Simulation summary

CuInTeS (space group Cc) by HSE06 hybrid DFT => theoretical smallest valence-to-conduction band separation at the same k-point 1.11 eV, theoretical density 5.46 g/cm³, energy above the lowest-energy combination of other phases 27 meV atom⁻¹
MgBe2Te3 (space group Cc) by HSE06 hybrid DFT => theoretical smallest valence-to-conduction band separation at the same k-point 3.13 eV
SrMo2O4(PO4)2 (space group P2_1/c) by HSE06 hybrid DFT => theoretical smallest valence-to-conduction band separation at the same k-point 4.49 eV, theoretical Eg^SOC 4.40 eV
BiAlO3 (space group Pcca) by HSE06 hybrid DFT => theoretical smallest valence-to-conduction band separation at the same k-point 3.56 eV, theoretical Eg^SOC 3.30 eV, theoretical density 7.05 g/cm³, energy above the lowest-energy combination of other phases 49 meV atom⁻¹ [expt.: BiAlO3 (perovskite, R3c): density 8.201 g/cm³ (from unit-cell volume)]